crystal; space group; case; functional; result
cadmoselite (CdSe); -; ε = +2% along [1-100], all other strain components zero; PBEsol; "total energy per atom referenced to zero strain 2.301 meV atom⁻¹; longitudinal stress in uniaxial tension (+) or compression (−) 1.435 GPa"
Sn2PtSe6; #162; +0.75% equibiaxial strain in (0001); r2SCAN+rVV10; "total energy per atom referenced to zero strain 1.211 meV atom⁻¹; direction-averaged in-plane stress σ_ip (positive for tension) 1.021 GPa"